First-principles data

triclinic Mo3NbSe7Te (P1), W_Mo (next to 5 Se and 1 Te), 1 in 6 by rev-vdW-DF2 (remark: doubtful: it includes the strain energy of another functional's geometry) => substitution energy 0.28 eV